Simulation summary

Compound, Space group, System, Functional, Minimum optical phonon frequency ω_min at the Γ point (imaginary modes negative) [cm^-1]
ordered AlP0.2As0.8, "I-4, #82", (001)-plane biaxial strain: -4.5%, PET-OMat-S+D3(BJ) (machine-learned potential), 108.0